Calculated properties

Cu4Pr3Ba (R-3m) by r2SCAN+rVV10 → mean atomic volume 27.4 Å³ per atom
Al2Ge7Se (I-4m2) by r2SCAN+rVV10 → mean atomic volume 23.1 Å³ per atom
PtBiSbO6 (P312) by r2SCAN+rVV10 → mean atomic volume 13.2 Å³ per atom
WCaON2 (P32) by rev-vdW-DF2 → mean atomic volume 12.1 Å³ per atom
SrAlGeO3(BO3) (R-3) by r2SCAN → mean atomic volume 11.4 Å³ per atom
KMgHF2 (P63/mmc) by r2SCAN+rVV10 → mean atomic volume 13.0 Å³ per atom
In5CoTb (P4/mmm) by r2SCAN → mean atomic volume 22.0 Å³ per atom
Cd4BaS5 (P-4m2) by r2SCAN+rVV10 → mean atomic volume 25.5 Å³ per atom